{"formula": "AlGa2Zn", "sg": "P4/mmm", "xc": "r2SCAN", "mean Bader effective charge Q_B of Zn [e]": -0.06, "mean Bader effective charge Q_B of Ga [e]": -0.34, "mean Bader effective charge Q_B of Al [e]": 0.74}
{"formula": "AuCa3Ni", "sg": "C2/m", "xc": "r2SCAN", "mean Bader effective charge Q_B of Ca [e]": 1.18, "mean Bader effective charge Q_B of Ni [e]": -1.57, "mean Bader effective charge Q_B of Au [e]": -1.99}